DFT results

The (Ca_Ga–v_O) defect complex in β-gallium oxide (charge 0, spin 1/2, on the O site with 3 Ga at a mean 1.91 Å and the Ga site with 6 O at a mean 2.00 Å, about C1 symmetry, nucleus: Ga with 3 O at 1.83 to 1.86 Å, with the most spin) was studied in r2SCAN on HSE06 geometries (remark: this charge is never the stable one), where its quadrupole coupling eQVzz/h of ⁶⁹Ga equals 22.3 MHz and its net spin on the atom (in its Voronoi cell) equals 0.460 electrons.

Within r2SCAN + Landauer transport, interstitial O at the asymmetric 35.4° grain boundary (1 -4 1)/(-11 -4 5) (Σ27) in fcc Ir (site ranked 1 of 123 from the most stable by a learned potential, 1.06 solute atoms per nm²) (remark: this method missed its lab check on pure metals' clean boundaries) is found to have a specific resistance added to the clean boundary's of 0.035 fΩ m², a specific resistance of 0.657 fΩ m², a mean electron reflection probability (incident from the (1 -4 1) grain) of 57.6 %, a mean electron reflection probability (incident from the (-11 -4 5) grain) of 56.8 % and a Landauer conductance per area of 0.8710 ×10¹⁵ S/m².